Task: estimate the B3LYP-D4/C-PCM result for the first intermediate in the aqueous cleavage of the Si-Si bond of Si(OSiH3)2(SiH3)-SiH3 (a cluster model of silicon under its native oxide) by OH⁻ (3 further explicit waters, etchant at 1 mol/L, associative path; at this point: adduct).
Answer: d(Si–Si) for the bond to the leaving group 2.361 Å

Q: What does B3LYP-D4/C-PCM give for Si(OH)3-SiH2CH3 in an aqueous medium (dash indicates the target bond, before onset of attack)?
A: The d(Si–Si) for the bond to the leaving group is 2.340 Å.

Task: estimate the B3LYP-D4/C-PCM result for the intermediate in the aqueous cleavage of the Si-Si bond of Si(SiH3)2(OH)-SiH3 (a cluster model of silicon) by HF (2 further explicit waters, etchant at 1 mol/L, associative path; at this point: adduct).
Answer: d(Si–Si) for the bond to the leaving group 2.356 Å, new-bond length d(Si–F) 1.826 Å and ∠(new bond, bond to LG) 90 degrees

Task: estimate the B3LYP-D4/C-PCM result for SiH(OH)2-SiH3 in an aqueous medium (dash indicates the target bond, before onset of attack).
Answer: d(Si–Si) for the bond to the leaving group 2.342 Å

Task: estimate the B3LYP-D4/C-PCM result for the first transition state in the aqueous cleavage of the Si-Si bond of SiH2(OH)-SiH3 (a cluster model of silicon) by water (3 further explicit waters, in pure water, direct path with no adduct; at this point: Si-O forms, Si-Si breaks and H transfer).
Answer: d(Si–Si) for the bond to the leaving group 3.166 Å, modulus of the imaginary frequency ω_i 109 cm⁻¹, internuclear distance of the nascent Si–O bond 1.705 Å and angle between the forming bond and the leaving-group bond 177 degrees

Q: What does B3LYP-D4/C-PCM give for the first intermediate in the aqueous cleavage of the Si-Si bond of SiF3-Si(SiH3)3 (a cluster model of silicon) by OH⁻ (3 further explicit waters, etchant at 1 mol/L, associative path; at this point: adduct)?
A: The d(Si–Si) for the bond to the leaving group is 2.354 Å, the new-bond length d(Si–O) is 1.671 Å and the ∠(new bond, bond to LG) is 122 degrees.

Task: estimate the B3LYP-D4/C-PCM result for the first transition state in the aqueous oxidation of the Si-Si bond of Si(SiH3)F2-SiH3 (a cluster model of silicon) by HOCl (3 further explicit waters, etchant at 1 mol/L, multistep oxidation; at this point: Si-O forms and H transfer).
Answer: d(Si–Si) for the bond to the leaving group 2.354 Å, modulus of the imaginary frequency ω_i 436 cm⁻¹, internuclear distance of the nascent Si–O bond 2.266 Å and angle between the forming bond and the leaving-group bond 87 degrees

Q: What does B3LYP-D4/C-PCM give for the first transition state in the aqueous oxidation of the Si-Si bond of Si(GeH3)(SiH3)(OH)-SiH3 (a cluster model of SiGe) by H2O2 (3 further explicit waters, etchant at 1 mol/L, multistep oxidation; at this point: Si-O forms and H transfer)?
A: The d(Si–Si) for the bond to the leaving group is 2.355 Å, the modulus of the imaginary frequency ω_i is 368 cm⁻¹, the internuclear distance of the nascent Si–O bond is 2.003 Å and the angle between the forming bond and the leaving-group bond is 86 degrees.

Q: What does B3LYP-D4/C-PCM give for the second transition state in the aqueous cleavage of the Si-Si bond of SiH(OSiH3)2-SiH3 (a cluster model of silicon's native oxide) by HF (3 further explicit waters, etchant at 1 mol/L, associative path; at this point: Si-Si breaks)?
A: The d(Si–Si) for the bond to the leaving group is 2.860 Å and the modulus of the imaginary frequency ω_i is 72 cm⁻¹.

Q: What does B3LYP-D4/C-PCM give for the second transition state in the aqueous cleavage of the Si-Si bond of SiF-Si under the dimer of a nine-atom cage cut from Si(100) and capped with H (a cluster model of silicon) by HF (3 further explicit waters, etchant at 1 mol/L, associative path; at this point: Si-Si breaks and H transfer)?
A: The d(Si–Si) for the bond to the leaving group is 3.530 Å and the modulus of the imaginary frequency ω_i is 52 cm⁻¹.

Task: estimate the B3LYP-D4/C-PCM result for the first intermediate in the aqueous cleavage of the Si-Si bond of Si(OH)3-SiH3 (a cluster model of silicon) by water (2 further explicit waters, in pure water, associative path; at this point: adduct).
Answer: d(Si–Si) for the bond to the leaving group 2.368 Å

Task: estimate the B3LYP-D4/C-PCM result for the transition state in the aqueous cleavage of the Si-Si bond of SiH3-SiH3 (a cluster model of silicon) by H3PO4 (3 further explicit waters, etchant at 1 mol/L, direct path with no adduct; at this point: Si-O forms, Si-Si breaks and 2 H transfers).
Answer: d(Si–Si) for the bond to the leaving group 3.128 Å, modulus of the imaginary frequency ω_i 177 cm⁻¹, internuclear distance of the nascent Si–O bond 1.735 Å and angle between the forming bond and the leaving-group bond 173 degrees

Task: estimate the B3LYP-D4/C-PCM result for the first transition state in the aqueous cleavage of the Si-Si bond of SiH2(OH)-SiH(SiH3)2 (a cluster model of silicon) by water (3 further explicit waters, in pure water, direct path with no adduct; at this point: Si-O forms, Si-Si breaks and H transfer).
Answer: d(Si–Si) for the bond to the leaving group 2.927 Å, modulus of the imaginary frequency ω_i 66 cm⁻¹, internuclear distance of the nascent Si–O bond 1.728 Å and angle between the forming bond and the leaving-group bond 168 degrees

Q: What does B3LYP-D4/C-PCM give for the second transition state in the aqueous oxidation of the Si-Si bond of SiH2(OH)-SiF3 (a cluster model of silicon) by H2O2 (3 further explicit waters, etchant at 1 mol/L, multistep oxidation; at this point: Si-O forms, Si-Si breaks, O-O breaks and H transfer)?
A: The d(Si–Si) for the bond to the leaving group is 2.427 Å, the modulus of the imaginary frequency ω_i is 348 cm⁻¹, the internuclear distance of the nascent Si–O bond is 2.519 Å and the angle between the forming bond and the leaving-group bond is 40 degrees.

Task: estimate the B3LYP-D4/C-PCM result for the second transition state in the aqueous cleavage of the Si-Si bond of Si(SiH3)3-SiH3 (a cluster model of silicon) by OH⁻ (3 further explicit waters, etchant at 1 mol/L, direct path with no adduct; at this point: H transfer).
Answer: d(Si–Si) for the bond to the leaving group 3.992 Å and modulus of the imaginary frequency ω_i 818 cm⁻¹

Q: What does B3LYP-D4/C-PCM give for the first transition state in the aqueous cleavage of the Si-Si bond of Si(SiH3)F2-SiH3 (a cluster model of silicon) by HCl (3 further explicit waters, etchant at 1 mol/L, its parts already together, associative path; at this point: Si-Cl forms and H transfer)?
A: The d(Si–Si) for the bond to the leaving group is 2.348 Å, the modulus of the imaginary frequency ω_i is 296 cm⁻¹, the internuclear distance of the nascent Si–Cl bond is 2.910 Å and the angle between the forming bond and the leaving-group bond is 76 degrees.

Q: What does B3LYP-D4/C-PCM give for the second transition state in the aqueous cleavage of the Si-Si bond of Si(SiH3)(OH)2-SiH3 (a cluster model of silicon) by F⁻ (3 further explicit waters, etchant at 1 mol/L, associative path; at this point: Si-Si breaks)?
A: The d(Si–Si) for the bond to the leaving group is 3.181 Å and the modulus of the imaginary frequency ω_i is 73 cm⁻¹.

Q: What does B3LYP-D4/C-PCM give for the third transition state in the aqueous cleavage of the Si-Si bond of SiH2(OH)-SiH2PH2 (a cluster model of phosphorus-doped silicon) by HF2⁻ (3 further explicit waters, etchant at 1 mol/L, associative path; at this point: 3 H transfers)?
A: The d(Si–Si) for the bond to the leaving group is 3.964 Å and the modulus of the imaginary frequency ω_i is 880 cm⁻¹.

Task: estimate the B3LYP-D4/C-PCM result for the transition state in the aqueous oxidation of the Si-Si bond of SiH2(SiH3)-SiH3 (a cluster model of silicon) by H2O2 with H3O⁺ (3 further explicit waters, etchant at 1 mol/L, its parts already together, one-step oxidation; at this point: 2 Si-O bonds form, Si-Si breaks, O-O breaks and 2 H transfers).
Answer: d(Si–Si) for the bond to the leaving group 2.467 Å, modulus of the imaginary frequency ω_i 598 cm⁻¹, internuclear distance of the nascent Si–O bond 2.599 Å and angle between the forming bond and the leaving-group bond 46 degrees

Task: estimate the B3LYP-D4/C-PCM result for the first transition state in the aqueous oxidation of the Si-Si bond of Si(SiH3)F2-SiH3 (a cluster model of silicon) by H2O2 with F⁻ (3 further explicit waters, etchant at 1 mol/L, its parts already together, multistep oxidation; at this point: Si-O forms and 2 H transfers).
Answer: d(Si–Si) for the bond to the leaving group 2.360 Å, modulus of the imaginary frequency ω_i 494 cm⁻¹, internuclear distance of the nascent Si–O bond 1.952 Å and angle between the forming bond and the leaving-group bond 87 degrees

Q: What does B3LYP-D4/C-PCM give for the first transition state in the aqueous cleavage of the Si-Si bond of Si(BH3⁻)(SiH3)(OH)-SiH3 (a cluster model of silicon with boron) by HF2⁻ (3 further explicit waters, etchant at 1 mol/L, direct path with no adduct; at this point: Si-F forms and Si-Si breaks) (remark: continuum solvation is poor at so high a charge)?
A: The d(Si–Si) for the bond to the leaving group is 3.176 Å, the modulus of the imaginary frequency ω_i is 74 cm⁻¹, the internuclear distance of the nascent Si–F bond is 1.743 Å and the angle between the forming bond and the leaving-group bond is 170 degrees.

Q: What does B3LYP-D4/C-PCM give for the second intermediate in the aqueous cleavage of the Si-Si bond of Si(OH)3-SiH2OH (a cluster model of silicon) by OH⁻ (3 further explicit waters, etchant at 1 mol/L, associative path; at this point: with the bond broken and a new group on the center)?
A: The d(Si–Si) for the bond to the leaving group is 4.557 Å.

Task: estimate the B3LYP-D4/C-PCM result for the third transition state in the aqueous cleavage of the Si-Si bond of SiH2(OH)-Si(OH)3 (a cluster model of silicon) by HF2⁻ (3 further explicit waters, etchant at 1 mol/L, associative path; at this point: Si-Si breaks).
Answer: d(Si–Si) for the bond to the leaving group 3.367 Å and modulus of the imaginary frequency ω_i 47 cm⁻¹

Q: What does B3LYP-D4/C-PCM give for the first intermediate in the aqueous cleavage of the Si-Si bond of Si(SiH3)(OH)F-SiH3 (a cluster model of silicon) by OH⁻ (3 further explicit waters, etchant at 1 mol/L, associative path; at this point: adduct)?
A: The d(Si–Si) for the bond to the leaving group is 2.361 Å.